First-principles data

C-type yttrium sesquioxide, oxygen divacancy (V_{O}–V_{O}), minimum-energy configuration at every charge state by hybrid DFT (HSE06) (remark: not checked against measurements) -> (0/+) level relative to the valence band maximum 4.58 eV, ∂(ε(+1/0) − E_VBM)/∂P 3 meV/GPa, pressure coefficient of the (+1/0) transition level relative to the conduction band, as depth below the CBM 26 meV/GPa
an isolated pair of neutral Cu and Hg atoms, lowest electronic state found, head-on collision, by centre-of-mass energy by scalar-relativistic r2SCAN (remark: not checked against measurements) -> r_min at 1 eV 1.995 Å, r_min at 3 eV 1.852 Å, r_min at 10 eV 1.637 Å, r_min at 30 eV 1.408 Å, r_min at 100 eV 1.140 Å, r_min at 300 eV 0.897 Å
carbon-doped oxide (SiCOH) with two CH3 for every three Si (amorphous Si27C18O45H54 model), one H2 molecule, at the limiting constriction of one model cell, a ring with 13 Si and 13 O, centered 1.39 Å from the closest atom of the gas-free glass, tightest contact H–H at 2.20 Å by PBE0-D3(BJ) on r2SCAN+rVV10 geometries (remark: not checked against measurements; the glass is a bond-switching model) -> bottleneck energy of the easiest permeation path through the glass, relative to the permeant in vacuum 0.15 eV, overall diffusion barrier along the optimal minimum-energy path (MEP) through the glass, referenced to the lowest-energy site 0.32 eV
atomic O adsorbed on fluorinated monoclinic HfO2(001), with 7.6 bridging F per nm², surface coverage 0.95 /nm² by r2SCAN+rVV10 (remark: one of several forms of this termination; the surface is metastable, as it has a lower form) -> net atoms-in-molecules (Bader) charge on the adsorbate -0.65 e, vacuum energy level shift on adsorption 0.01 eV, modulus of the adsorbate's Hirshfeld-projected spin magnetic moment 0.00 Bohr magnetons
amorphous In-Ga-Zn oxide (In:Ga:Zn = 3:1:2), In atom (with a share of the trapped electrons; neighbours O at 2.13, 2.14 and 2.26 Å; nearest metal Zn at 2.57 Å; 2.4 Å from the defect) at interstitial H (charge -1; as a hydroxyl; nearest metals In at 2.4 Å, In at 2.5 Å, Ga at 2.6 Å, Zn at 2.7 Å and Zn at 2.8 Å) by DFT (r2SCAN) (remark: such values missed their lab check, which had only other elements; a learned potential made the glass; metals trap two of the electrons, and in HSE06 such forms are almost never as stable as charge +1) -> ¹¹⁵In NMR quadrupolar coupling parameter C_Q -410 MHz, quadrupolar asymmetry parameter η_Q 0.55
molybdenum mononitride [Pnma, no. 62], Ti diffusion by exchange with a vacancy, replacing molybdenum, paired with a molybdenum vacancy, with b < c < a by DFT (r2SCAN) (remark: not checked against measurements; the perfect host can distort, which makes this less sure; activation energies built on it missed their lab check) -> migration energy in the (100) plane 2.74 eV, upper bound on the 3D migration barrier 3.08 eV, highest saddle-point energy for solute jumps, relative to the most stable solute–vacancy pair 2.65 eV
a-InGaZnO4 at a low density of 5.53 g/cm³, Zn atom (bonded to 4 O; 3.85 Å from the defect) at interstitial H (charge +1; as a hydroxyl; nearest metals In at 2.6 Å, In at 2.6 Å, Ga at 2.8 Å, Zn at 3.1 Å and In at 3.1 Å) by HSE06 on r2SCAN geometries (remark: such values missed their lab check; a learned potential made the glass; includes a lasting rearrangement of the glass) -> electric quadrupole interaction constant C_Q(⁶⁷Zn) -9.1 MHz
antipolar o-Hf0.5Zr0.5O2 (Pbca) with Ce substituted at 6.25% of the cation sites, coherent with the (111) plane of the polar phase at 0% biaxial strain, in its own most stable orientation, one SQS supercell (Hf15Zr15Ce2O64) by r2SCAN+rVV10 (remark: not checked against measurements) -> total energy difference with respect to the Pca2_1 ferroelectric film -12.0 meV per formula unit